First-principles data

[PBEsol + spin-orbit coupling] Th2Pd [I4/mcm, No. 140]: ωp = 3.3 eV, r.m.s. band velocity at the Fermi level = 0.30 ×10⁶ m/s, electronic density of states N(EF) for both spin directions = 1.16 per eV per atom, electron-phonon coupling parameter λep = 0.66, transport EPC parameter = 0.64, energy below which phonons contribute 50% of the transport coupling constant λtr = 8.6 meV
[PBEsol + spin-orbit coupling] SrHg2In2 [I4/mmm, No. 139]: ωp = 5.3 eV, r.m.s. band velocity at the Fermi level = 0.87 ×10⁶ m/s, electronic density of states N(EF) for both spin directions = 0.37 per eV per atom, electron-phonon coupling parameter λep = 0.49, transport EPC parameter = 0.47, energy below which phonons contribute 50% of the transport coupling constant λtr = 5.7 meV
[PBEsol + spin-orbit coupling] BaPtAs2 [Cmcm]: ωp = 3.7 eV, r.m.s. band velocity at the Fermi level = 0.59 ×10⁶ m/s, logarithmic moment ωln of the Eliashberg function = 12 meV, α²F(ω)/ω-weighted RMS phonon energy = 14 meV, Eliashberg function moment 2∫ω α²F(ω) dω = 98 meV², phonon energy at 50% of the integrated e-ph coupling strength λ = 11 meV
[PBEsol + spin-orbit coupling] Ca3Ir4Si4 [I-43m, No. 217]: ωp = 2.0 eV, r.m.s. band velocity at the Fermi level = 0.20 ×10⁶ m/s, logarithmic moment ωln of the Eliashberg function = 18 meV, α²F(ω)/ω-weighted RMS phonon energy = 26 meV, Eliashberg function moment 2∫ω α²F(ω) dω = 380 meV², phonon energy at 50% of the integrated e-ph coupling strength λ = 18 meV